DFT results

According to DFT (PBEsol), the (100) surface of Ba2HgSbBi in Cmc21 (4.9 Å film) has a surface energy of 0.55 J/m². According to DFT (r2SCAN), a neutral Co-on-Ge antisite defect (Co_Ge) in Co7Ge in Pmm2 (32-site supercell, μ_Ge at the Ge-rich limit) has a formation energy of -0.03 eV.